Computed values

crystal	symmetry	case	method	remark	result
trigonal La3FeAl3Si2	P31m, No. 157	-	HSE06	-	density of states within about 0.4 eV of the Fermi energy 0.373 states/eV per atom
TlPb5Sn2S4Se4	P-1	far pair	PBEsol	-	calculated HOMO-LUMO energy gap ΔEHL 0.000 eV
ZrCuSn	P63mc	neutral Zr vacancy, 36-atom cell	r²SCAN	-	density of states within about 0.4 eV of the Fermi energy 0.361 states/eV per atom
tetragonal Ag3CuAl2	P4mm, No. 99	-	PET-OMAD-S (machine-learned potential)	-	elastic modulus C44 41.00 GPa; Poisson's ratio (Voigt–Reuss–Hill average) 0.376; longitudinal wave velocity of the polycrystalline aggregate 4.313 km s⁻¹; S-wave velocity of the polycrystalline material 1.923 km s⁻¹; θD from elastic constants 260.5 K
monoclinic Ta3Nb2Te4	Cm, No. 8	-	LDA	doubtful: it includes the strain energy of another functional's geometry	alloy formation enthalpy from the I4/m parent compounds Nb5Te4 and Ta5Te4 17.04 meV atom⁻¹
cubic La6In2NO	Fm-3m, No. 225	neutral carbon in an interstitial position, calculated in a cell of 40 atoms	rSCAN	-	density of states within about 0.4 eV of the Fermi energy 0.517 states/eV per atom
orthorhombic CdSn2S3	Imm2, No. 44	neutral vacant cadmium site, pure-element reservoirs, 30-atom supercell	rVV10	-	defect formation enthalpy ΔHf 1.46 eV
orthorhombic ScGe	Pnma, No. 62	lead-on-germanium substitution, 12.5% Pb-doped	r²SCAN	-	density of states within about 0.4 eV of the Fermi energy 0.475 states/eV per atom
trigonal SrFeO6I	P312, No. 149	-	HISS	not the ground state; doubtful	hole eff. mass (directional harmonic avg.) 4.388 m_e
tetragonal VW3Cr4	P4/mmm, No. 123	(110) surface plane, 4.2 Å thick layer	r²SCAN	-	mean NN distance 2.389 Å; geometric slab thickness excluding atomic radii 2.046 Å; smallest interatomic separation 2.320 Å
orthorhombic CoSO4	Pnma, No. 62	neutral vacant oxygen site (1-fold site), calculated in a cell of 48 atoms	r²SCAN	not the ground state	mean outward NN displacement Δr around the defect -0.079 Å; maximum atomic displacement in the host lattice 0.241 Å
Y4BiAs2Se	P2/m	neutral Se-on-As antisite (site 2 of 2), 32-atom cell	r²SCAN+SOC	-	density of states within about 0.4 eV of the Fermi energy 0.294 states/eV per atom
AlCl3	-	isolated sheet	HISS	-	IP 9.50 eV
tetragonal TiNi6Zn	P4/mmm, No. 123	-	r²SCAN+rVV10	-	density of states within about 0.4 eV of the Fermi energy 0.620 states/eV per atom; spin polarization around the Fermi energy -52.45 %; largest single-site spin moment (m_max) 0.298 μ_B
monoclinic SrZnSn2	P21/m, No. 11	(010) surface plane, 4.5 Å thick layer	HISS	doubtful: it includes the strain energy of another functional's geometry	surface energy σ 0.64 J m-2
orthorhombic Zr2CuAl5	Pbam, No. 55	hafnium-on-zirconium substitution, on 1 of 8 sublattice sites	LDA	-	density of states within about 0.4 eV of the Fermi energy 0.274 states/eV per atom
Na2HgF4	C2/m	(010) surface, 6.8 Å film	HSE06	-	calculated energy gap 4.31 eV
tetragonal La2Pd4Al3Si	P-4m2, No. 115	indium-on-palladium substitution (site 2 of 3), on 1 of 16 sublattice sites	PBEsol	-	ΔE_sub 1.03 eV
CsRbSb2S4	C2	neutral Sb vacancy (2-fold site), 32-atom cell	r²SCAN+rVV10	-	calculated largest gap near EF 1.180 eV; calculated HOMO-LUMO energy gap ΔEHL 0.000 eV
tetragonal La2Cr4Si3GeC2	I4mm, No. 107	-	MACE-MPA-0 (machine-learned potential)	-	cell volume per atom 14.9 Å^3/atom
cubic Nb6FeRu	Pm-3, No. 200	-	OFR2	-	cell volume per atom 16.3 Å^3/atom
monoclinic Na2ZnPH	P21/m, No. 11	(010) surface plane, 9.9 Å thick layer	r²SCAN+D3(BJ)-ATM	-	surface energy σ 0.69 J m-2
Ca2VO3	C2/m	Zr substituting for V, 1 in 8	r²SCAN	-	calculated largest gap near EF 0.392 eV; calculated HOMO-LUMO energy gap ΔEHL 0.273 eV
TiAuCuIn	F-43m	-	PBEsol	-	elastic modulus C44 73.53 GPa; Poisson's ratio (Voigt–Reuss–Hill average) 0.402
cubic Nb15Rh	Pm-3m, No. 221	zirconium-on-niobium substitution (site 4 of 4), on 1 of 30 sublattice sites	HSE06	-	density of states within about 0.4 eV of the Fermi energy 0.984 states/eV per atom
monoclinic MoTaNbAlC3	Pm, No. 6	-	BEEF-vdW	doubtful: it includes the strain energy of another functional's geometry	alloy formation enthalpy from the R3m parent compounds MoNb2AlC3 and MoTa2AlC3 -0.887 meV atom⁻¹
Zr6Ru5Pd	C2/m	-	PBEsol	-	cell length a 7.930 Å; cell length b 13.78 Å; unit-cell parameter c 4.596 Å
VRuCoGa	P4mm	(110) surface, 4.2 Å film	rev-vdW-DF2	doubtful: it includes the strain energy of another functional's geometry	surface energy σ 1.99 J m-2
tetragonal RhCoNiAl3	P4mm, No. 99	(110) surface plane, 8.2 Å thick layer	PBEsol	-	calculated energy gap 0.00 eV
orthorhombic Al2SSe2	Imm2, No. 44	neutral interstitial sulfur, calculated in a cell of 45 atoms	CAM-B3LYP	-	calculated largest gap near EF 5.827 eV; calculated HOMO-LUMO energy gap ΔEHL 5.827 eV
tetragonal BaIn2Ir4Sn4	I-42m, No. 121	gallium-on-tin substitution, on 1 of 12 sublattice sites	HSE06	-	calculated largest gap near EF 0.319 eV; calculated HOMO-LUMO energy gap ΔEHL 0.000 eV
AgInHfS3	Cmcm	(110) surface, 10.5 Å film	MS0	-	calculated energy gap 1.07 eV